At the rev-vdW-DF2 level, Ge2ZrF8 (space group C2/m) (remark: doubtful) shows a conduction-band effective mass of 1.34 mₑ.
At the DFT-PBEsol level, Al3BAs4 (space group R3m) shows a calculated smallest valence-to-conduction band gap at the same k-point of 0.347 eV.
According to DFT-PBEsol, MoGe₂ (space group P6₂22, hexagonal) (-0.75% biaxial strain parallel to (0001)) has a calculated bandgap of 0.0 eV. As measured, unstrained MoGe2 (phase not stated) has a band gap of 0 eV (metallic, no gap).
At the DFT-r2SCAN level, La2VNiO6 (space group R-3) (-1% biaxial strain in the (0001) plane) (remark: not the ground state) shows a magnetic moment per atom of 0.3 μ_B/atom.
At the DFT (LDA) level, BaZnPb₂ (space group I4/mmm, tetragonal) shows a density of states within about 0.2 eV of the Fermi energy of 0.484 states/eV per atom.
At the HISS level, C₄H₆N₄O₃S₂ (space group P-1, triclinic) (at 2 GPa) shows a calculated bandgap of 4.9 eV.
According to DSH, Ca₂H₃Br (space group P-3m1, trigonal) (-0.8% [0001] uniaxial strain) has a calculated smallest valence-to-conduction band gap at the same k-point of 3.439 eV.
According to vdW-DF-C09, Mn₂CuSnS₄ (space group I-42m, tetragonal) has a density of states within about 0.2 eV of the Fermi energy of 0.490 states/eV per atom and a largest atomic spin magnetic moment of 3.786 Bohr magnetons.